Calculations on O interstitial near the amorphous Al2O3/amorphous InGaZn4O7 interface (d = 5.4 Å from interface 2 into a-Al2O3, bonding: 1 O (q = +2), 4 Al (q = -2), EF = VBM of a-InGaZn4O7, reference: molecular O2) with r²SCAN (remark: one site in one model; not converged with the cell's size; its depth differs with its charge; not checked against measurements) yield a formation energy of the defect with charge q = -2 of 2.67 eV.
With r²SCAN+rVV10//rev-vdW-DF2, we obtain for CN adsorbed on Ru(0001) precovered with 3.9 CN per nm² (1.02 nm² cell) (remark: the same calculation in rev-vdW-DF2 missed its lab check on clean surfaces) a reaction energy to form it from the gases CH4, NH3 and H2 of 2.40 eV and a weakening of adsorption relative to the clean surface (positive if weaker) of 0.59 eV.
Calculations on surface-bound CH3O on aluminum-terminated θ-CuAl2(001) with r²SCAN+rVV10//rev-vdW-DF2 (remark: the same calculation in rev-vdW-DF2 missed its lab check) yield a reaction energy to form it from the gases CH4, H2O and H2 of -0.57 eV.
With HISS, we obtain for an interstitial H atom close to the interface between SiO2 and Si(001) (model no. 2) (7.3 Å into the Si from interface 1, bonded to 2 Si at charge +1, bonded to 1 Si at charge -1, Fermi level at the VBM of Si, against H2 molecules) (remark: one site in one model; not checked against measurements) a formation energy of the defect with charge q = +1 of 0.68 eV and a formation energy of the defect with charge q = 0 of 1.89 eV.
Calculations on an O2 molecule at an interstitial site in amorphous InGaZnO with an In:Ga:Zn ratio of 1:1:2 (vs. gas-phase O2, Fermi level set to the CB edge, site by a void, relaxed structure for q = 0: triplet O2, zero metal coordination on each O) with r²SCAN (remark: a learned potential made the glass; not checked against measurements, and a related check on crystals missed; without dispersion; one site in one model) yield a formation energy at charge 0 of 0.09 eV, a formation energy at charge -1 of -0.58 eV and a formation energy at charge -2 of -0.62 eV.
Calculations on O adatom on Mo(110) already carrying 7.1 N atoms/nm² (1.12 nm² surface supercell) with RPBE//rev-vdW-DF2 (remark: the same calculation in rev-vdW-DF2 missed its lab check on clean surfaces; the layer rearranges into a higher form than its reference, and a lower one may exist) yield a formation energy relative to H2O(g) and H2(g) of -0.88 eV and a weakening of adsorption relative to the clean surface (positive if weaker) of 0.52 eV.
With r²SCAN+rVV10//rev-vdW-DF2, we obtain for Rh(CH2CHCH2)(CH2CHCH) adsorbed on the Rh(211) surface (remark: the same calculation in rev-vdW-DF2 missed its lab check; the slab's lower magnetic state isn't used) a formation energy w.r.t. Rh(s) + CH4(g) + H2(g) of 4.15 eV.
Calculations on ring-C6 adsorbed on Si-terminated NiSi2(111) (ring-C6: a ring of bare carbon atoms) with r²SCAN+rVV10//rev-vdW-DF2 (remark: the same calculation in rev-vdW-DF2 missed its lab check; the surface itself rearranges) yield a formation energy relative to CH4(g) and H2(g) of 15.25 eV.
Calculations on SiH2 adsorbed on the Pt(111) surface with rev-vdW-DF2 (remark: this method missed its lab check) yield a formation energy relative to SiH4(g) and H2(g) of -1.85 eV.
Calculations on the H2 interstitial in melt-quenched amorphous InGaZnO4 (quench rate: 270 K/ps) (average over void-adjacent sites, EF = EC, referenced to gas-phase H2) with r²SCAN (remark: a learned potential made the glass; not checked against measurements) yield a formation energy of intact H2 in charge state 0 of 0.04 eV.
With HISS, we obtain for interstitial F in amorphous In-Zn oxide (In:Zn = 5:1) (mean over sites, Fermi level at the conduction band minimum, against ½F2) (remark: a learned potential made the glass; not checked against measurements) a formation energy at charge -1 of -3.48 eV.
Calculations on Ta(CH3C(CH2)CH3)(CH3)3Cl adsorbed on the Al-terminated Al3Ta(110) surface with rev-vdW-DF2 (remark: this method missed its lab check) yield a reaction energy to form it from solid tantalum and gaseous CH4, HCl and H2 of 4.03 eV.